In-site Ag in free-standing InSe single layer
functional: HSE06
remark: such sites, shapes and spins missed their lab check
M_tot (spin only, q = +2): 0.0 μ_B
Ag–Se bond length to the nearest neighbor (q = +2): 2.53 Å
QB(Ag) at q = +2: 0.27 e
M_tot (spin only, q = +1): 1 μ_B
Ag–Se bond length to the nearest neighbor (q = +1): 2.50 Å
QB(Ag) at q = +1: 0.29 e

gas-phase dissociation GaMe2(CF3) → GaMe2 + CF3
functional: B2GP-PLYP-D3(BJ)//ωB97X-D3(BJ)
remark: not checked against measurements
BDE at 0 K: 3.26 eV

a 6-atom Cu cluster on monolayer MoS2, lowest form found, unreacted with the surface
functional: r2SCAN+rVV10
remark: this method missed its lab check
−E_form per atom of the adsorbed cluster, relative to isolated adatoms (positive = stable): 0.91 eV
energy cost of splitting off one atom as an isolated adatom: 1.76 eV
E_f/atom, referenced to the bulk metal: 1.44 eV
average binding energy per atom of the supported cluster, free-atom reference (positive = bound): 2.69 eV
binding energy relative to separate adsorbed clusters of 4 and 2 atoms (positive if bound): 2.44 eV
binding energy relative to separate adsorbed clusters of 3 and 3 atoms (positive if bound): 2.66 eV

SiH4 adsorbed on α-cristobalite SiO2(101) with 4.9 NH2 per nm², coverage 0.61 per nm², intact
functional: rev-vdW-DF2//r2SCAN+rVV10
remark: not checked against measurements; the surface is metastable, as it has a lower form
binding energy to the surface (negative if bound): -0.20 eV